Task: estimate the GGA-PBEsol result for the band of the O-H stretch of weakly hydrogen-bonded OH bonded to Si and Sn (one mode per cell) at the reacting site after the step Sn-O-H* + HfCl4 → Sn-O-HfCl3* + HCl (earlier: SnCl4 binds at O-H and loses Cl as HCl, then H2O replaces the grafted group's Cl with OH, releasing HCl (three times)) on α-cristobalite SiO2(101) with a single-silanol density of 4.9 nm⁻² (lateral cell size 1.6 nm²) (remark: not checked against measurements; the product may have lower forms).
Answer: infrared intensity per cell for polarization perpendicular to the surface 13 km/mol